We ran r²SCAN+rVV10 on a freestanding sheet of TaRhTe2S2 (remark: doubtful: it includes the strain energy of another functional's geometry) and found that its enthalpy of mixing from the two-dimensional end members TaRhTe4 and TaRhS4 of the same structure type is -43.88 meV atom⁻¹.
When a (0001)-oriented slab of trigermanium tetranitride (thickness t ≈ 8 Å) is calculated with HSE06@PBE, the CBM depth below vacuum is 4.92 eV.
When ordered InSe0.5S0.5 (space group Pmn2_1, No. 31) is calculated with DFT (PBEsol) (remark: doubtful), the theoretical widest band gap in the vicinity of the Fermi level is 0.783 eV and the theoretical HOMO-LUMO energy gap ΔE_HL is 0.783 eV.
We ran AM05 on a (001)-oriented TiAu2 surface (space group I4/mmm, No. 139) (4.2 Å thick) and found that its magnetic moment is 0.34 Bohr magnetons per atom.